crystal  space group  system  functional  mean density of states in a window of roughly ±0.4 eV centred on E<sub>F</sub> [states/eV per atom]
Rh1 Ti3 Zn2  P4mm  neutral vacancy on the Ti sublattice (next to 9 Ti and 5 Zn), 24 atoms/cell  r2SCAN meta-GGA  0.844
Al16 Ir7 Ti6  Fm-3m  neutral vacancy on the Ir sublattice (site 2 of 2), 29 atoms/cell  HISS+SOC  0.298